Simulation summary

r²SCAN predicts that CaAuGe [Pnma] has a bulk modulus of 75 GPa.
HSE predicts that GaBF₄ [No. 121] has a calculated direct gap E_g^dir of 6.16 eV.
r²SCAN gives Ra₂ZrS₄ [No. 62] a mass density of 5.00 g/cc, a decomposition energy ΔE_d (compound minus competing phases) of 88 meV atom⁻¹ and a cohesive energy of 5.02 eV atom⁻¹.
r²SCAN predicts that La3Pd2Al9 [Imm2] has a mass density of 5.01 g/cc, a decomposition energy ΔE_d (compound minus competing phases) of 65 meV atom⁻¹, a cohesive energy of 4.35 eV atom⁻¹ and a density of states at the Fermi level of 0.48 per eV per atom.
r2SCAN+rVV10 predicts that Zn2TeSe [R3m] has a mean atomic volume of 25 Å³/atom.
r²SCAN predicts that a neutral iron monovacancy in ScFe₄Al₈ [No. 139] has a total magnetic moment difference (cell with one vacancy minus perfect cell) of -1.44 μB.
r²SCAN gives Cu₄HfTe₄ [No. 215] a mass density of 7.04 g/cc, a decomposition energy ΔE_d (compound minus competing phases) of 54 meV atom⁻¹ and a cohesive energy of 3.80 eV atom⁻¹.
r²SCAN gives CuMg7(O2)8 [P-1] a mass density of 3.60 g/cc, a decomposition energy ΔE_d (compound minus competing phases) of 144 meV atom⁻¹ and a cohesive energy of 4.22 eV atom⁻¹.
r2SCAN+rVV10 gives Ni₃GeTe₂ [No. 194] an E_exf per unit area of 30.0 meV/Å² and an exfoliation energy E_exf (dispersion term omitted) of 9.88 meV/Å².
r²SCAN predicts that Sc₁₆AgAl₄₇ [No. 139] has a magnetic moment per atom of 0.0 Bohr magnetons per atom.
r²SCAN predicts that HfWO₄(010) surface [No. 65] has an E_surf of 1.2 J/m².
r²SCAN predicts that Ni₅Zn₂Si(114) surface [No. 139] (non-spin-polarized) has an E_surf of 1.7 J/m².
r2SCAN+U gives CuCrTeO₆ [No. 34] a maximum on-site magnetic moment of 2.27 μB, a saturation magnetization of 0.13 T and a magnitude of the spin polarization at the Fermi level of 100 %.
r²SCAN predicts that a neutral Mg vacancy in Sc3Mg3Pt2 [P4/mmm] (Mg-rich) has an energy of formation of 1.0 eV.
HSE predicts that CdIn₂GeN₄ [No. 121] has a calculated VBM–CBM gap of 1.1 eV.
HSE06, as a correction to r2SCAN+rVV10 gives the (100) surface of BaTe3 [P-421m] a HSE06 ionization potential of 5.67 eV and a depth of the HSE06 conduction band edge below the vacuum level at the most stable surface of 4.17 eV.
r²SCAN gives Co₁₆Ru₄₇Cd [No. 8] a mean atomic volume of 13 Å³/atom.
r²SCAN predicts that Sc₅AsTe₅ [No. 12] has an enthalpy of formation of -1.4 eV atom⁻¹.
RPBE gives the (102) surface of Al2GeTe [I-42d] a non-dissociative CO₂ adsorption energy with the RPBE functional of -0.08 eV.
the study of adsorption in BEEF-vdW (on RPBE's structures) predicts that the (100) facet of maslovite (BiPtTe) has a BEEF-vdW error estimate for E_ads(H) of 0.08 eV, a BEEF-vdW error estimate for E_ads(S) of 0.11 eV and a BEEF-vdW ensemble uncertainty in the adsorption energy difference between H and S of 0.12 eV.
r2SCAN+rVV10 predicts that the (110) surface of AlTi2O5 [Cmcm] has an E_surf of 1.1 J/m².
the study of a defect (r2SCAN, against HSE06's band edges) gives a sodium substitutional on aluminum in CuCdAlS₃ [No. 8] a defect formation enthalpy at mid-gap E_F under the growth conditions most favourable to the defect of 0.78 eV.
r2SCAN+rVV10 gives Pb₂OF₂ [No. 137] a shear modulus of 20 GPa and a Young modulus of 51 GPa.
r2SCAN+D4 gives kermesite (antimony oxysulfide) an E_exf per unit area of 21.2 meV/Å² and an exfoliation energy E_exf (dispersion term omitted) of 8.92 meV/Å².